Calculated properties

* Ba3In2Pd7, (100) surface slab, ~14 Å thick, indexed on the ordered crystal's axes, outermost In replaced by Mg: r2SCAN (remark: doubtful: a label or description may not fit the structure that was computed) N(E) within ~0.2 eV of EF 0.402 states/eV per atom
* Hf2TiTe6 in C2/m: LDA N(E) within ~0.2 eV of EF 0.363 states/eV per atom
* Co6Si6Ta(10-11) surface in P6/mmm, slab thickness = 7.3 Å: HSE06 N(E) within ~0.2 eV of EF 0.370 states/eV per atom
* Ti2MoMn3, (110) film, about 8 Å thick, with Co for the outermost Mn: PBEsol N(E) within ~0.2 eV of EF 0.753 states/eV per atom
* Al3Hf3PdRh2(10-10) surface in P-62m, slab thickness = 6.2 Å: r2SCAN N(E) within ~0.2 eV of EF 0.926 states/eV per atom
* MgZn2Zr(110) surface in Fm-3m, slab thickness = 11.5 Å: HSEsol N(E) within ~0.2 eV of EF 0.405 states/eV per atom
* N2ScTi2(010) surface in Immm, slab thickness = 8.2 Å: LDA N(E) within ~0.2 eV of EF 0.732 states/eV per atom
* CrRu2 in C2/m: r2SCAN N(E) within ~0.2 eV of EF 0.954 states/eV per atom
* CY2 electride(11-20) surface in R-3m, slab thickness = 5.3 Å: HSE06 N(E) within ~0.2 eV of EF 0.674 states/eV per atom
* Bi2CaPd4(100) surface in P4_2/mnm, slab thickness = 12.0 Å: TM N(E) within ~0.2 eV of EF 0.626 states/eV per atom
* EuLiO2(100) surface in Pnma, slab thickness = 11.3 Å: PBEsol N(E) within ~0.2 eV of EF 1.154 states/eV per atom, spin polarization around the Fermi energy 100 %, maximum local spin moment 6.076 Bohr magnetons
* Ga6Ir4Y(001) surface in I-42m, slab thickness = 4.6 Å: LDA N(E) within ~0.2 eV of EF 0.703 states/eV per atom